Calculated properties

InP (indium phosphide) (space group No. 216) (under a constant hydrostatic pressure of 8 GPa, in shear on (111) along [11-2], other stresses relaxed, stress and strain counted from the hydrostatic state) was studied in r2SCAN meta-GGA, where its In-P bond length (most elongated bond of this type) under a shear strain of 17.5% equals 2.494 Å, its In-P bond length (most elongated bond of this type) under a shear strain of 21% equals 2.498 Å, its In-P bond length (most elongated bond of this type) under a shear strain of 24.5% equals 2.503 Å, its In-P bond length (most elongated bond of this type) under a shear strain of 28% equals 2.508 Å, its In-P bond length (most elongated bond of this type) under a shear strain of 31.5% equals 2.514 Å and its In-P bond length (most elongated bond of this type) under a shear strain of 35% equals 2.519 Å.